{"compound": "α-cristobalite SiO2(101) slab terminated by 2.4 Me3SiO and 2.4 OH groups per nm² of surface", "system": "C atom (in C3H6O2; bonded to 2 H and 2 C) of reacted EtCOOH (turned into C4H9O2 (with CH3 from the slab, on Si)), adsorbate coverage of 0.61 per nm²", "method": "PBEsol ΔSCF on r2SCAN+rVV10 geometries", "remark": "its lab check passed, but had no case like this; one of several forms of this termination; other products may be lower", "carbon 1s ionisation energy referred to the adsorbate-free surface's vacuum level after calibration against a single measured line [eV]": 289.43}